r2SCAN+rVV10 gives KNaAl2Sb8 (10-2) (Pm) (remark: perhaps lowered by a distortion) a surface energy of 0.56 J/m^2.